wurtzite AlN (P63mc), Ti on Al's site next to interstitial H, charge +1, spin 1/2, about Cs symmetry, nucleus: H with 1 N at 1.03 Å, part of the defect, 3.16 Å from the atom with the most spin / HSE06 (remark: this charge is never the stable one) / A_iso(¹H): -7.95 MHz / ¹H anisotropic hyperfine constant b (A∥ = a + 2b): 2.49 MHz / N↑ − N↓ in the atom's Voronoi cell: 0.006 electrons / spin-up minus spin-down s occupation in the atom's PAW sphere: -0.002 electrons / atomic p spin population ρ_p (PAW sphere): 0.001 electrons
hexagonal lanthanum oxide (No. 164), pair made of H in an interstitial position and a substitutional Y impurity at the La site, charge 0, spin 1/2, about Cs symmetry, nucleus: H with 6 O at 2.45 to 2.56 Å and 6 La at 2.72 to 2.77 Å, part of the defect and with the most spin / PBEsol on HSE06 geometries (remark: this charge is never the stable one) / A_iso(¹H): 921 MHz / ¹H anisotropic hyperfine constant b (A∥ = a + 2b): 1.93 MHz / N↑ − N↓ in the atom's Voronoi cell: 0.542 electrons
h-BN (P63/mmc), Mg on B's site next to interstitial H, at the measured lattice, charge +1, spin 1/2, about C1 symmetry, nucleus: H with 1 N at 1.02 Å and 1 Mg at 2.12 Å, part of the defect, 2.28 Å from the atom with the most spin / DD-PBE0 on HSE06 geometries / A_iso(¹H): 2.45 MHz / ¹H anisotropic hyperfine constant b (A∥ = a + 2b): 4.59 MHz / N↑ − N↓ in the atom's Voronoi cell: 0.009 electrons
ordered Hf0.5Zr0.5O2 (No. 7), pair made of H in an interstitial position and a substitutional Ta impurity at the Hf site, polar orthorhombic phase, Hf and Zr in alternate (001) planes, charge +1, spin 1/2, about C1 symmetry, nucleus: H with 1 O at 0.98 Å, 1 Zr at 2.42 Å and 1 Hf at 2.44 Å, part of the defect, 2.74 Å from the atom with the most spin / DD-PBE0 on HSE06 geometries (remark: this charge is never the stable one) / A_iso(¹H): 2.66 MHz / ¹H anisotropic hyperfine constant b (A∥ = a + 2b): 4.73 MHz / N↑ − N↓ in the atom's Voronoi cell: 0.021 electrons
monoclinic zirconia (No. 14), pair made of H in an interstitial position and a substitutional La impurity at the Zr site, charge +1, spin 1/2, about C1 symmetry, nucleus: H with 1 O at 0.98 Å, 1 Zr at 2.34 Å and 1 La at 2.86 Å, part of the defect, 3.98 Å from the atom with the most spin / r2SCAN on HSE06 geometries (remark: a lower, rearranged state exists) / A_iso(¹H): -0.03 MHz / ¹H anisotropic hyperfine constant b (A∥ = a + 2b): 0.82 MHz / N↑ − N↓ in the atom's Voronoi cell: 0.000 electrons
diamond-cubic Ge (Fd-3m), vacancy of Ge next to interstitial H, at the measured lattice, charge 0, spin 1/2, about Cs symmetry, nucleus: H with 1 Ge at 1.54 Å, part of the defect, 2.75 Å from the atom with the most spin / HSE06 (remark: probably depends on the cell's size; sensitive to the k-mesh; rough, as it's sensitive to the k-mesh) / A_iso(¹H): -1.20 MHz / ¹H anisotropic hyperfine constant b (A∥ = a + 2b): 2.40 MHz
hafnium silicate (No. 141), pair made of H in an interstitial position and a substitutional La impurity at the Hf site, charge +1, spin 1/2, about C1 symmetry, nucleus: H with 1 O at 0.99 Å and 1 La at 2.64 Å, part of the defect, 6.73 Å from the atom with the most spin / HSE06 (remark: the defect's images may have set the spin's place) / A_iso(¹H): 0.01 MHz / ¹H anisotropic hyperfine constant b (A∥ = a + 2b): 0.29 MHz / N↑ − N↓ in the atom's Voronoi cell: 0.000 electrons
zinc-blende indium phosphide, pair made of H in an interstitial position and a substitutional Si impurity at the In site, charge +1, spin 1/2, about C3v symmetry, nucleus: H with 1 P at 1.58 Å and 1 Si at 1.75 Å, part of the defect, 1.58 Å from the atom with the most spin / PBEsol on HSE06 geometries (remark: this charge is never the stable one) / A_iso(¹H): -30.8 MHz / ¹H anisotropic hyperfine constant b (A∥ = a + 2b): 22.0 MHz / N↑ − N↓ in the atom's Voronoi cell: 0.141 electrons
diamond cubic silicon, pair made of H in an interstitial position and an Ag substitutional, charge 0, spin 1, about C3v symmetry, nucleus: H with 1 Si at 1.49 Å and 1 Ag at 1.96 Å, part of the defect, 3.16 Å from the atom with the most spin / r2SCAN on HSE06 geometries (remark: not fully relaxed) / A_iso(¹H): 1.01 MHz / ¹H anisotropic hyperfine constant b (A∥ = a + 2b): 0.64 MHz / N↑ − N↓ in the atom's Voronoi cell: 0.037 electrons
4H-silicon carbide (No. 186), pair made of H in an interstitial position and a substitutional vanadium impurity at the Si site, 4H polytype, charge 0, spin 1, on the quasi-cubic site of Si, about Cs symmetry, nucleus: H with 1 C at 1.11 Å and 1 V at 1.74 Å, part of the defect, 1.74 Å from the atom with the most spin / r2SCAN on HSE06 geometries / A_iso(¹H): -1.36 MHz / ¹H anisotropic hyperfine constant b (A∥ = a + 2b): 14.4 MHz / N↑ − N↓ in the atom's Voronoi cell: 0.087 electrons
zincite (zinc oxide), pair made of H in an interstitial position and a substitutional Ag impurity at the Zn site, charge +1, spin 1/2, about Cs symmetry, nucleus: H with 1 O at 0.97 Å and 1 Ag at 2.05 Å, part of the defect, 2.05 Å from the atom with the most spin / DD-PBE0 on HSE06 geometries (remark: sensitive to the k-mesh) / A_iso(¹H): 0.96 MHz / ¹H anisotropic hyperfine constant b (A∥ = a + 2b): 2.75 MHz / N↑ − N↓ in the atom's Voronoi cell: -0.009 electrons
wurtzite gallium nitride, pair made of H in an interstitial position and a substitutional Li impurity at the Ga site, charge 0, spin 1/2, about Cs symmetry, nucleus: H with 1 N at 1.01 Å and 1 Li at 1.90 Å, part of the defect, 2.82 Å from the atom with the most spin / PBEsol on HSE06 geometries / A_iso(¹H): -0.35 MHz / ¹H anisotropic hyperfine constant b (A∥ = a + 2b): 1.72 MHz / N↑ − N↓ in the atom's Voronoi cell: 0.001 electrons